[Boltzmann equation in r2SCAN] pseudobrookite ferric titanate (remark: without scattering by spins): κL,max/κL,min at room temperature (r2SCAN, BTE) = 1.31, lattice thermal conductivity along the least conductive direction at room temperature (r2SCAN) = 6.81 W/mK, average lattice thermal conductivity at room temperature from the Boltzmann transport equation with r2SCAN = 7.83 W/mK
[r2SCAN, for the best-conducting or the mean polarisation] AlFe₃Tb₂ [R-3m] (remark: above a zero of ε1 at 0.34 eV that is too damped to count): lowest plasmon energy for the most conductive or the average polarisation = 15.40 eV
[r²SCAN] Ba₃ScCO₃F₇ [Cmcm]: net magnetization = 0.00 μ_B/atom
[r2SCAN+U] Mn3OF5 [C2/m] (remark: without scattering by spins): lattice thermal conductivity along the a axis at room temperature from the Boltzmann transport equation with r2SCAN+U = 5.23 W/mK, b-axis κL at room temperature from the phonon BTE with r2SCAN+U = 4.46 W/mK, r²SCAN+U Boltzmann transport lattice thermal conductivity κ_lat along [001] at room temperature = 4.36 W/mK, r2SCAN+U Boltzmann-transport lattice thermal conductivity κl along the highest-κ direction at room temperature = 6.10 W/mK, average κL at room temperature without isotope scattering (r2SCAN+U, phonon BTE) = 4.90 W/mK
[r²SCAN] magnesium indium sulfide (MgIn₂S₄) [Fd-3m]: theoretical density = 4.03 g/cm3, energy relative to competing phases = -10 meV/atom, crystal binding energy relative to isolated atoms = 3.66 eV per atom; vs experiment: density = 4.132 g/cm³ (spinel, X-ray density)
[HSE] GaCd₂CuTe₄ [I-42m]: κL along a at room temperature (HSE06, BTE) = 4.19 W/mK, lattice thermal conductivity along the b axis at room temperature from the Boltzmann transport equation with HSE06 = 4.19 W/mK, lattice part of the thermal conductivity parallel to c at room temperature (Boltzmann transport theory, HSE06 hybrid DFT) = 4.27 W/mK, phonon mean free path at which the normalized cumulative κL reaches 0.5 (BTE with HSE06, T = 300 K) = 106.5 nm, average isotopically pure lattice thermal conductivity at room temperature (BTE, HSE06) = 4.27 W/mK, four-phonon scattering rate normalized to the total rate for heat-carrying phonons at room temperature (BTE at the HSE06 level) = 16.3 %
[derived from AMSET without the carriers' screening of phonons (r2SCAN's bands fitted to HSE06's, with spin-orbit coupling), and from the phonons' Boltzmann equation (r2SCAN+U)] NiNaIO₆ [P312]: figure of merit zT at 600 K and optimal electron doping, with κl scaled from its 300 K value = 0.024
[r2SCANh] CuTbTe₂ [P3m1] (remark: without LO-TO splitting): top zone-centre optical mode = 162 cm^-1